O vacancy near the interface of a nitrogen-treated SiO2 layer on Si(001), 0.9 Å into Si from interface 1, 2-fold Si-coordinated site; hybrid DFT (HSE06) (remark: one site in one model; one charge is only metastable; this method missed its lab check); E − E_v of Si for the vertical -2 → -1 transition: 1.17 eV; E(q = -1, geometry of q = -2) − E(q = -1, relaxed geometry): 0.35 eV; ΔQ (-1/-2): 2.4 amu^½ Å
amorphous In-Ga-O with In:Ga = 1:2, O atom (bonded to 2 In and 1 Ga; 3.97 Å from the defect) at interstitial H (charge +1; as a hydroxyl; nearest metals Ga at 2.5 Å, In at 2.6 Å, Ga at 2.6 Å, In at 2.7 Å and In at 2.9 Å); LAK on r²SCAN geometries (remark: such values missed their lab check; a learned potential made the glass); ¹⁷O QCC (C_Q): 3.26 MHz
excess Ag atom in non-crystalline Ta39Al14N47, relaxed from the largest voids, site-averaged; RPBE on r²SCAN geometries (remark: the same calculation in r2SCAN missed its lab check; a learned potential made the glass; other atoms move most in some hops; single hops understate the barrier to diffusion); migration barrier of the lowest-energy single hop, relative to its starting site: 1.20 eV; insertion energy at the transition state of the easiest hop, with respect to bulk Ag: 3.62 eV
α-cristobalite SiO2(101) with a single-silanol density of 4.9 nm⁻², reaction O-GeF3* + H2O → O-GeF2(OH)* + HF (co-reactant's ligand exchange; following O-H* + GeF4 → O-GeF3* + HF; the grafted Ge is bonded to one O of the surface), simulation cell of area 1.63 nm²; transition-state theory on rev-vdW-DF2//r²SCAN+rVV10 (remark: r2SCAN+rVV10 missed its lab check on barriers; a higher saddle may lie on the way; the products lie above the transition state); log10(r/s⁻¹) per free site from the gas at 1 Torr and 200 °C: 4.6; log10(r/s⁻¹) per free site from the gas at 1 Torr and 300 °C: 3.8; log10(r/s⁻¹) per free site from the gas at 1 Torr and 400 °C: 3.2; log10 k for the surface reaction of the adsorbed reactant (k in s⁻¹, 100 °C): 8.7; log10 k for the surface reaction of the adsorbed reactant (k in s⁻¹, 200 °C): 9.3; log10 k for the surface reaction of the adsorbed reactant (k in s⁻¹, 300 °C): 9.8
4H-SiC, C-on-Si antisite defect neighboring a Mg atom occupying a Si lattice site, 4H polytype, charge +1, Cs symmetry, local vibrational mode: the 2nd highest of 4; PBEsol at r²SCAN's lattice (remark: the ground state's spin is unsure; may lie within the host's longitudinal optical band); harmonic frequency ω: 984 cm⁻¹
AlAs (F-43m) with Te on 1.56% of the As sites (3.4×10²⁰ cm⁻³), periodic array of neutral dopants, at the undoped r2SCAN lattice, no spin-orbit coupling; TASK on r²SCAN geometries (remark: not checked against measurements); host-core-aligned shift of the valence band maximum (VBM) with doping: -0.023 eV; Bloch character retained by the valence band edge: 99 %; Te character of the VBM: 0.9 %; energy shift of the bottom of the conduction band on doping, with the cores of the host atoms lined up: -0.053 eV; spectral weight P_Km(k) of the conduction band edge state: 99 %; Te character of the CBM: 1.6 %
cluster of 2 Co atoms on the 2×1-reconstructed Ge(100) surface with one H adsorbed on each dimer atom, lowest-energy isomer located, incl. any surface reaction; rev-vdW-DF2 (remark: the same calculation in r2SCAN+rVV10 missed its lab check; an atom lies within the surface; includes the cost of raising sunken adatoms to the surface; it reacts with the surface, and a lower structure may well be missing); cluster binding energy per atom vs. separated adatoms on the surface (positive = bound): 0.58 eV
hydroxylated α-Al2O3(0001), with 15.3 bridging OH per nm², adsorbed product of the step O-H* + O-Mg(C5H5)* → (O)2Mg* + CpH (earlier: MgCp2 binds at O-H and loses Cp as CpH), coverage 0.73 per nm²; r²SCAN on r²SCAN+rVV10 geometries (remark: the product may have lower forms); E_vac(with adsorbate) − E_vac(without adsorbate): 0.02 eV
one Zn atom replacing one Si atom 5.3 Å under the Si-terminated (021) face of ZrSi2, lattice parameters c < a < b; RPBE on rescaled rev-vdW-DF2 geometries (remark: the same calculation in rev-vdW-DF2 missed its lab check on pure metals); substitutional formation energy E_form (Zn supplied by solid zinc, Si removed to solid silicon): 0.73 eV
amorphous InGaZnO4 generated with a cooling rate of 270 K/ps, O atom (bonded to 1 In and 3 Zn; 3.78 Å from the defect) at two interstitial H from a split H2 (charge 0; as one H on metal and a hydroxyl; the metals nearest to either H are Zn at 1.7 Å, In at 2.1 Å, Zn at 2.5 Å, Zn at 2.5 Å and In at 2.7 Å); DFT (r2SCAN) (remark: such values missed their lab check; a learned potential made the glass); ¹⁷O QCC (C_Q): 2.63 MHz; η (EFG): 0.77
amorphous Ga-Zn oxide (Ga:Zn = 5:1), Ga atom (bonded to 5 O; 3.31 Å from the defect) at an O vacancy holding one H (charge +1; as H on metal; the missing O was bonded to 3 Ga; nearest metals Ga at 1.7 Å, Ga at 2.3 Å, Ga at 2.5 Å, Ga at 2.9 Å and Ga at 3.3 Å); DFT (r2SCAN) (remark: such values missed their lab check; a learned potential made the glass); ⁷¹Ga NMR quadrupolar coupling parameter C_Q: 14.5 MHz; η (EFG): 0.30
Si0.5Ge0.5(100), with OH on each dimer's Si and H on its Ge, on alternate sides of the row, recoil ejection of Si(OH) from the surface, kick along the outward normal to the group Si(OH) as a whole, which has 3 Si-Ge bonds to the surface and whose Si lies 2.10 Å below the highest atom, 1.22 nm² cell at 0 K; r²SCAN molecular dynamics (remark: not checked against measurements); estimated outward translational kinetic energy of emitted Si(OH) far from the surface, given a recoil of 7.605 eV: 0.36 eV; estimated outward translational kinetic energy of emitted Si(OH) far from the surface, given a recoil of 8.288 eV: 1.16 eV
gaseous SiH3(NH2), name: aminosilane; G0W0@ωB97X-D3(BJ)//ωB97X-D3(BJ); BE of occupied level 1 (levels counted from the highest, degeneracies grouped): 10.2 eV; BE of occupied level 2 (levels counted from the highest, degeneracies grouped): 12.6 eV; BE of occupied level 3 (levels counted from the highest, degeneracies grouped): 12.8 eV; BE of occupied level 4 (levels counted from the highest, degeneracies grouped): 14.3 eV; BE of occupied level 5 (levels counted from the highest, degeneracies grouped): 17.1 eV; BE of occupied level 6 (levels counted from the highest, degeneracies grouped): 18.4 eV
As_2O≡Ga• near Al2O3 on cation-terminated In0.5Ga0.5As(001), 0.5 Å into the In0.5Ga0.5As from interface 1, the upper cation-terminated (001) face of In0.5Ga0.5As against Al2O3, total charge 0, reaction: among the atoms of Ga• + HCl, a step that breaks As-In, In-O, O-Al and Cl-H and forms In-O, In-Cl, Ga-H and Al-O; hybrid DFT (HSE06) (remark: one path at one site in one model; the reactants have a lower arrangement; not checked against measurements); ΔE_rxn: -0.52 eV
monoclinic HfO2 (P21/c), Y on Hf's site next to interstitial Cu, charge +1, spin 1/2, about C1 symmetry, nucleus: O with 1 Cu at 1.90 Å, 2 Hf at 2.13 to 2.14 Å and 1 Y at 2.30 Å, 1.9 Å from the atom with the most spin; DD-PBE0 on HSE06 geometries (remark: the sign means little, as η is near 1); ¹⁷O quadrupolar coupling constant C_Q: -3.99 MHz
scission of the Si-N bond of Si(NH2)2F-NHSiH3 (a Si3N4 model cluster) by OH⁻ in aqueous solution, explicit solvation by 6 further H2O, 1 mol dm⁻³ etchant, associative mechanism as an alternative to the lowest route found; PBE0-D3(BJ)/SMD//B3LYP-D4 (remark: this method missed its lab check; ωB97M-V's Si-N barriers are far below those from measured etch rates); Gibbs free energy barrier at 25 °C (largest rise from the reactants or any preceding minimum): 48.6 kJ/mol
amorphous In-Ga oxide (In:Ga = 3:1), O atom (of those within 4 Å) whose 1s level changes most at an O vacancy holding one H (charge -1; with two electrons trapped on metals); HSE06 on r²SCAN geometries (remark: such values missed their lab check; a learned potential made the glass; most sites may ionize in a larger cell; some sites aren't minima in HSE06; some sites include a lasting rearrangement of the glass; most sites are probably less stable than at charge +1); absolute value of C_Q(¹⁷O), averaged over 18 sites: 3.94 MHz; lowest absolute value of C_Q(¹⁷O) across 18 sites: 1.64 MHz; maximum magnitude of the ¹⁷O quadrupolar coupling constant C_Q over 18 sites: 6.35 MHz; standard deviation (1σ) of the magnitude of the ¹⁷O quadrupolar coupling constant C_Q over 18 sites: 1.52 MHz; ¹⁷O NMR quadrupolar coupling magnitude abs(C_Q), averaged over the 5 sites with 2 O–In and 1 O–Ga bonds each: 4.98 MHz; site-averaged ¹⁷O quadrupolar coupling magnitude abs(C_Q) over 7 sites bonded to 3 In: 4.38 MHz
initially clean Ag(100) after adsorption of 0.8 F atoms per nm², cell area 1.33 nm²; r²SCAN+rVV10; number of broken back bonds per cell: 0
N-terminated ε-TaN(10-11) with Sb in place of one N atom 0.8 Å below the surface, Sb shifts off the site during geometry optimization; rev-vdW-DF2; height of Sb relative to the top atomic plane of the clean surface: 1.16 angstrom; off-site displacement of Sb: 2.02 angstrom; minimum Sb–N interatomic distance: 2.63 angstrom; minimum Sb–Ta interatomic distance: 2.81 angstrom; Bader charge of the antimony atom: -0.37 e; largest shift in a host atom's position: 0.18 angstrom
Sn diffusion along the coincidence-site-lattice interface between Rh(111) and O-terminated α-quartz SiO2(0001), 13:4 lattice match, 13.9° rotation, strains of -1.5% and -1.5% in SiO2; DFT (r2SCAN) (remark: this method missed its lab check; an idealized interface; metastable, as the host can rebuild around the defect; may depend on the cell's width); migration energy of the Sn interstitial or interstitialcy along [-101]: 3.05 eV; migration energy of the Sn interstitial or interstitialcy along [1-21]: 3.05 eV
hexagonal La2O3 (P-3m1), Hf on La's site next to Hf on La's site, charge -1, spin 1/2, about C1 symmetry, nucleus: O with 4 La at 2.32 to 2.39 Å, 4.5 Å from the atom with the most spin; hybrid DFT (HSE06) (remark: this charge is never the stable one; the cell is far too small for this state); ¹⁷O isotropic hyperfine coupling constant: -2.41 MHz; ¹⁷O anisotropic HFCC A_aniso (A∥ = A_iso + 2A_aniso): -3.66 MHz; ¹⁷O quadrupolar coupling constant C_Q: 0.84 MHz; quadrupole asymmetry parameter: 0.57; site spin magnetisation (Voronoi-cell integration): 0.070 electrons; p-orbital spin population in the atom's PAW sphere: 0.014 electrons
amorphous In-Ga-Zn-O (In:Ga:Zn = 2:1:3), O atom (bonded to 2 In and 2 Zn; 2.79 Å from the defect) at an O vacancy holding one H (charge -1; as H on metal; the missing O was bonded to 2 In, 1 Ga and 1 Zn; nearest metals In at 2.0 Å, In at 2.2 Å, Zn at 2.5 Å, Ga at 3.0 Å and Zn at 3.1 Å); LAK on r²SCAN geometries (remark: such values missed their lab check; a learned potential made the glass; metals trap two of the electrons, and in HSE06 such forms are almost never as stable as charge +1; the sign means little, as η is near 1); ¹⁷O QCC (C_Q): -1.86 MHz
BaF2 (Fm-3m), fluorite-type structure, in shear on (111) along [11-2], other stresses relaxed; DFT (PBEsol) (remark: not checked against measurements; in r2SCAN an instability sets in before the peak; the crystal gives way abruptly); critical engineering shear strain at the stress peak: 35 %
amorphous In-Ga-Zn-O (In:Ga:Zn = 1:3:2), Zn atom (bonded to 4 O at 1.87 to 2.10 Å), defect-free quenched configuration #6; DFT (r2SCAN) (remark: such values missed their lab check; a learned potential made the glass); nuclear quadrupole coupling constant C_Q of ⁶⁷Zn: -26.2 MHz; η (EFG): 0.29